alpha-quartz O2Si (space group #154), Vac_O–Vac_O complex, charge +1, spin 1/2, about C1 symmetry, nucleus: O with 2 Si at 1.61 to 1.62 Å, 3.41 Å from the atom with the most spin by hybrid DFT (HSE06) (remark: this charge is never the stable one) => integrated p spin density inside the atomic PAW sphere 0.005 electrons
corundum (Al2O3), Zn_Al, charge +1, spin 1, about C3 symmetry, nucleus: O with 3 Al at 1.90 to 1.99 Å and 1 Zn at 2.08 Å, with the most spin, mean of 3 alike by hybrid DFT (HSE06) => integrated p spin density inside the atomic PAW sphere 0.309 electrons
HfO2 (space group Pca21), vacancy of Hf next to a vacancy of O, charge -3, spin 1/2, on the O site with 3 Hf at a mean 2.10 Å, about C1 symmetry, nucleus: O with 4 Hf at 2.07 to 2.25 Å, 5.41 Å from the atom with the most spin by hybrid DFT (HSE06) (remark: the electron may be partly the host's own) => integrated p spin density inside the atomic PAW sphere 0.008 electrons